Compound; Case; Functional; Remark; C_Q (e²qQ/h) of ⁶⁷Zn [MHz]
amorphous InGaZnO4 (cooled at 3 K/ps); Zn atom (bonded to 4 O at 1.92 to 2.02 Å), defect-free, quenched sample 3; r²SCAN with semicore states; "such values missed their lab check; a learned potential made the glass"; 27.6